Computed values

Calculations on MgCu2GeSe4 in I-42m (-3% uniaxial strain along [001]) with DFT-r2SCAN yield a theoretical smallest direct gap of 0.534 eV. With HISS, we obtain for the gold vanadium telluride Au₃VTe₄ in P-43m (on the lattice of Ag3VTe4) a theoretical smallest direct gap of 1.317 eV. With DFT-PBEsol, we obtain for the scandium aluminum nitride ScAlN₂ in R3m (on the lattice of GaAlN2) a theoretical smallest direct gap of 2.646 eV. Calculations on InGa2P3 in Cmc21 with DFT-HSE06 yield a theoretical smallest direct gap of 2.015 eV.